Dy1 Li3 Sb2 in P-3m1, trigonal | DFT-r2SCAN | real permittivity ε′ at 633 nm 13 | ε″(633 nm) 16
SrZn3In9 in C2/m | DFT-r2SCAN | real permittivity ε′ at 633 nm -35 | ε″(633 nm) 26
Au8 Ga1 Sc2 in Immm, orthorhombic | DFT-r2SCAN | real permittivity ε′ at 633 nm -8.4 | ε″(633 nm) 21
Sc6Rh2Al in Immm | DFT-r2SCAN | real permittivity ε′ at 633 nm -3.3 | ε″(633 nm) 20
CaNi3B2 in P6/mmm | DFT-r2SCAN | real permittivity ε′ at 633 nm -6.8 | ε″(633 nm) 18
Sc6CSe3S2 in C2/m | DFT-r2SCAN | real permittivity ε′ at 633 nm 1.0 | ε″(633 nm) 5.4
Ba2Pd3AuGe4 in P-4m2 | DFT-r2SCAN | real permittivity ε′ at 633 nm -8.8 | ε″(633 nm) 11
Ge1 Ni1 Te1 in P2_1/c, monoclinic | DFT-r2SCAN | real permittivity ε′ at 633 nm 11 | ε″(633 nm) 32
LiMgPd2In2 in P-3m1 | DFT-r2SCAN | real permittivity ε′ at 633 nm -7.4 | ε″(633 nm) 8.0
BaSrAg2 in Amm2 | DFT-r2SCAN | real permittivity ε′ at 633 nm -5.4 | ε″(633 nm) 9.0
Ba2 Mg3 Pt2 in C2/m, monoclinic | DFT-r2SCAN | real permittivity ε′ at 633 nm -6.1 | ε″(633 nm) 13
In1 Ir1 Mg1 Ni1 in F-43m, cubic | DFT-r2SCAN | real permittivity ε′ at 633 nm -6.2 | ε″(633 nm) 16
In5 Ir1 Th1 in P4/mmm, tetragonal | DFT-r2SCAN | real permittivity ε′ at 633 nm 1.6 | ε″(633 nm) 25
CaMg3Cu in Cmmm | DFT-r2SCAN | real permittivity ε′ at 633 nm -19 | ε″(633 nm) 11
Ba1 Ca1 In4 Mg2 in R-3m, rhombohedral | DFT-r2SCAN | real permittivity ε′ at 633 nm -8.8 | ε″(633 nm) 27
BaAu4Si in Cmcm | DFT-r2SCAN | real permittivity ε′ at 633 nm -8.7 | ε″(633 nm) 15